DFT (PBEsol) gives BiAu2Sr2 in Immm (remark: without LO-TO splitting) a highest-frequency Γ mode without LO–TO splitting of 140 cm^-1.